DFT results

compound & symmetry & case & theory & remark & result \\
\hline
ordered HfSi$_{0.5}$Ge$_{0.5}$O$_4$ & P$\bar{1}$, #2 & - & MACE-MPA-0+D3(BJ) (machine-learned potential) & - & formation energy -3.0 eV/atom \\
LaLu$_5$ScAlO$_{12}$ & Cm, #8 & - & DFT (PBEsol) & - & calculated band gap 3.8 eV \\
ordered Cd$_{0.5}$Zn$_{0.5}$Se(11$\bar{2}$0) surface & P3m1, #156 & 4.2 Å film & DFT (PBE) & - & mean distance to the nearest neighbour 2.452 Å; distance between the film's outermost nuclei 2.705 Å; shortest distance between two atoms 2.402 Å \\
Sc$_3$In$_2$GaN$_6$ & P2/m, #10 & - & PET-MAD-S 1.6 (machine-learned potential) & - & bulk modulus 204 GPa \\
TiTaAl$_6$ & P4/mmm, #123 & neutral V$_\text{Al}$ defect (next to 8 Al and 4 Ta), 32-atom cell, from the pure elements & DFT (PBEsol) & - & formation energy 2.4 eV \\
LuZrPtAu$_3$ & Cm, #8 & - & DFT (PBEsol) & doubtful: it includes the strain energy of another functional's geometry & formation energy -0.9 eV/atom \\
Bi2O2Te & I4/mmm & (101) surface, 3.8 Å film & DFT (PBE) & - & ionization potential 4.6 eV \\
ordered Sn$_{0.5}$Ge$_{0.5}$ & Imm2, #44 & - & r2SCAN meta-GGA & - & density of states within about 0.4 eV of the Fermi level 0.066 states/eV per atom \\
LaScBiAlO$_6$ & R3, #146 & - & SevenNet-0 (machine-learned potential) & - & shear modulus (Hill average) 44.53 GPa; Young's modulus (Hill average) 119.3 GPa; elastic constant C11 236.8 GPa; elastic constant C12 113.6 GPa; elastic constant C13 68.27 GPa; elastic constant C33 169.7 GPa \\
W$_2$CoPtP$_2$(100) surface & Pmn2$_1$, #31 & 5.9 Å film & MACE-MPA-0 (machine-learned potential) & - & surface energy 1.6 J/m2 \\
AlBN$_2$(010) surface & Pmc2$_1$, #26 & 15.0 Å film & HSE06@PBE & - & calculated smallest direct gap 3.339 eV \\
Al3GaN4 & P63mc & - & DFT (PBE) & - & density 3.932 g/cm³; mean distance to the nearest neighbour 1.910 Å; lattice constant a 6.297 Å; lattice constant c 5.084 Å; mean distance from Ga to its 4 nearest neighbours 1.970 Å; mean distance from Al to its 4 nearest neighbours 1.905 Å \\
CaY$_2$Te$_4$ & P2/m, #10 & - & DFT (PBEsol) & - & mean distance from Te to its 4 nearest neighbours 3.068 Å \\
InAl4P3As2 & R3m & neutral Al-on-P antisite (next to 3 Al and 1 In), 40-atom cell, from the pure elements & DFT (PBE) & doubtful & formation energy 3.3 eV \\
InSb & P3m1 & Sn substituting for In, 1 in 18 & DFT (PBEsol) & doubtful & substitution energy 0.5 eV \\
ordered Bi$_2$Se$_{2.5}$Te$_{0.5}$ & C2/m, #12 & two-dimensional crystal, 2 layers & PBE+D3(BJ) & - & mean distance to the nearest neighbour 2.917 Å; height between the outermost atoms 16.92 Å; mean spacing of the layers 9.630 Å \\